R-3m RbSmSe2(10-14) on R-3 Y6WO12(10-11)
functional: r2SCAN+rVV10
work of separation: 1.54 J/m^2
shortest film–substrate distance: 2.27 angstrom
interface dipole potential step ΔV: 1.90 eV